First-principles data

ωB97M-V/SMD//B3LYP-D4 with no outer waters predicts that [Ni(NH$_{2}$OH)(OH)(H$_{2}$O)$_{4}$]+ in water (octahedral, triplet, ligand bound by 1 amine N, protonated at O on N; ligand, in any protonation state: hydroxylamine) has a net atomic charge of nickel from intrinsic atomic orbitals of 1.36 e, a q$_{IAO}$(NH$_{2}$OH ligand) of -0.01 e, a mean IAO charge of the aqua ligands of 0.08 e, a net IAO charge on coordinated hydroxide of -0.69 e, an IAO charge on the most positive H of 0.432 e and a Ni atomic spin density of 1.75.
r²SCAN predicts that Cl at the coincidence-site interface formed by Ru(0001) and wurtzite-type AlN(000$\bar{1}$) with N termination (interfacial solute density of one atom per 0.76 nm², 4:3 surface cells in coincidence at 30°, AlN side strained by 0.5% and 0.5%) (remark: this method missed its lab check; an idealized interface, with no sites tried inside the AlN) has a ΔW$_{sep}$ per solute atom (Rice-Wang), solute on the Ru fracture surface, negative for embrittlement of -4.14 eV and a change in work of separation per unit area (solute on the Ru fracture surface) of -0.87 J m⁻².
r²SCAN+rVV10 gives a gain peak (mostly the antisymmetric N-C stretch of CH3 bonded to N) in the infrared difference spectrum (after less before, reacting groups only, field normal to the surface, 20 cm-1 line width) of the step Mg-O-H* + Hf(NMe2)4 → Mg-O-Hf(NMe2)3* + HNMe2 (earlier: MgCp2 binds at O-H and loses Cp as CpH, then H2O replaces the grafted group's Cp with OH, releasing CpH) on Q³ α-cristobalite SiO$_{2}$(101) surface (4.9 SiOH nm⁻²) (lateral cell size 1.6 nm²) (remark: not checked against measurements; other bonds also changed, which the equation doesn't show; the product may have lower forms) an integrated absorption intensity A gained per cell, as for one IR line of equal height of 62 km/mol.
r²SCAN+rVV10 gives one He atom in GeO$_{2}$ glass (at one cell's bottleneck, in a ring of 8 Ge and 8 O atoms, centred 2.24 Å from the nearest atom of the undisturbed glass, closest contact He to O 2.38 Å, at the transition state) (remark: a learned potential made the glass) a net atomic charge on He (Bader) of -0.02 e, a Δr$_{max}$ of the host atoms of 0.15 Å and a glass strain energy of 0.03 eV.
detailed balance with unit sticking on rev-vdW-DF2 gives SiI3N(C(CH3)(NCH(CH3)2))(CH(CH3)2) adsorbed on Ni/Si-terminated NiSi(010) (axes b < a < c) (remark: this method missed its lab check on binding energies; the surface itself rearranges; a lower, chelated state may have been missed) a log10 of the desorption rate constant in s⁻¹ at 200 °C of 9.1, a log10 of the desorption rate constant in s⁻¹ at 300 °C of 10.7 and a log10 of the desorption rate constant in s⁻¹ at 400 °C of 11.8.
r²SCAN on r²SCAN+rVV10 geometries gives the reaction Si-CH3 + HBr → Si-Br + CH4 of one molecule with one Si-CH3 bond in non-crystalline SiC hydrogenated to 42 at.% H (cell formula Si$_{40}$C$_{44}$H$_{60}$) (single reactive Si–C bond (1.87 Å, chosen for low TS energy), attacked Si coordinated to 1 H and 3 C, leaving C coordinated to 3 H and 1 Si, making 107°, 112° and 114° with the bond) (remark: not checked against measurements; the glass is a bond-switching model) a pre-reactive complex energy relative to the separated reactants (free molecule and empty glass) of 0.40 eV.
GGA-PBEsol predicts that the band of the bend of OH bonded to Ga and In (the highest in wavenumber of 5 such; one mode per cell) at the reacting site after the step O-SiH2(NEt2)* + H2O → O-SiH2(OH)* + HNEt2 (earlier: SiH2(NEt2)2 binds at O-H and loses NEt2 as HNEt2) on amorphous InGaZnO$_{4}$ with 6.9 OH/nm² (lateral cell size 1.2 nm²) (remark: not checked against measurements; one small patch, and a learned potential made the glass; the product may have lower forms; rough, from few k-points) has an absolute IR intensity A per cell (E ∥ surface, both directions summed) of 150 km/mol.
r²SCAN+rVV10 gives atomic N adsorbed on graphite(0001) (coverage 0.77 per nm²) (remark: not checked against measurements) an adsorption energy, defined as E(adsorbate/surface) − E(surface) − E(free adsorbate) of -0.39 eV and an adsorption energy using one-half the total energy of free N$_{2}$ as the zero of 4.40 eV.
B3LYP-D4/C-PCM gives the intermediate in the aqueous cleavage of the Ge-Ge bond of Ge(OGeH3)(GeH3)2-GeH3 (a cluster model of germanium under its native oxide) by F⁻ (3 further explicit waters, etchant at 1 mol/L, direct path with no adduct; at this point: with the bond broken and a new group on the center) an internuclear distance of the scissile Ge–Ge bond to the leaving group of 4.065 Å, a new Ge–F bond length of 1.828 Å and an angle of the new bond relative to the bond to the leaving group of 161 °.
rev-vdW-DF2 with spin-orbit coupling predicts that a bilayer of GaSe-type Ga2SeTe (Te-Ga-Ga-Se from the bottom) on SnSe2 in AbC AbbA stacking (stacking listed bottom to top, anions in uppercase, layers strained to a common in-plane lattice constant) (remark: not checked against measurements; rough, as the gap is nearly or fully closed) has a vacuum-aligned VBM at Γ (upper-side vacuum) of -5.148 eV, a VBM weight on layer 1 from the bottom of 0.00 %, a VBM weight on layer 2 from the bottom of 100 %, a CB edge position (M point) vs. top vacuum level of -5.430 eV, a layer-projected weight of the conduction band minimum (CBM) on layer 1 from the bottom of 92 % and a layer-projected weight of the conduction band minimum (CBM) on layer 2 from the bottom of 8 %.
harmonic transition-state theory on optB88-vdW//rev-vdW-DF2 gives Al(N(CH$_{3}$)$_{2}$)2(Cp)* → Al(N(CH$_{3}$)$_{2}$)2* + (Cp)* on the Al/Ir-terminated IrAl(110) surface (remark: the same calculation in rev-vdW-DF2 missed its lab check on barriers; an adsorbate's ring lies on the surface, and has nearly left its metal; the barrier may be too low, as DFT didn't follow the whole path) a log10 k$_{f}$(200 °C) in s⁻¹ of 8.7, a log10 k$_{f}$(300 °C) in s⁻¹ of 9.6 and a log10 k$_{f}$(400 °C) in s⁻¹ of 10.2.
optB88-vdW//rev-vdW-DF2 predicts that the reaction ScI3* + Al* → ScI2* + AlI* on Al/Sc-terminated Al3Sc(111) precovered with 16.4 Al per nm² (1.16 nm² cell) (remark: the same calculation in rev-vdW-DF2 missed its lab check on clean surfaces' barriers; the surface itself rearranges; the layer rearranges into a lower form than its reference; an adsorbed state may be short-lived; a lower minimum lies just before the saddle) has an activation barrier with respect to the separately adsorbed reactants of 0.39 eV.
binary-encounter-Bethe (BEB) theory on G0W0 levels//ωB97X-D3(BJ) gives gaseous SnMe3(SiH3) (name: trimethyl(silyl)tin) (remark: this method missed its lab check) a peak total electron-impact ionisation cross-section of 19.0 Å².
GGA-PBEsol gives ZrO$_{2}$:(Al,H) in the polar Pca2₁ phase, 6.25% cation-site Al and 3.12% anion-site H (fully relaxed, single Zr$_{30}$Al$_{2}$O$_{62}$H$_{2}$ SQS) (remark: not checked against measurements) an orientationally averaged ε$_{∞}$ of 5.45.
GGA-PBEsol gives diffusion of the pair of substitutional P and a vacancy on Ti sites in bulk C54 TiSi2 (remark: not checked against measurements; the defect's lowest form includes an antisite, and might come apart; a path might leave an antisite behind) a migration energy of 2.65 eV.
ωB97M-V//r²SCAN+rVV10 predicts that the reaction PH3(g) → PH2* + H* (dissociative adsorption; PH2 goes to the Al atom and H to the Sb atom) at two bonded surface atoms (bare Al and bare Sb) on clean AlSb(110) surface (1.61 nm² slab cell) (remark: r2SCAN+rVV10 missed its lab check on barriers) has a surface reaction barrier from the adsorbed reactant, E$_{act}$ of 1.66 eV, a transition-state energy relative to the separated reactants of 0.70 eV and a reverse activation energy of 0.90 eV.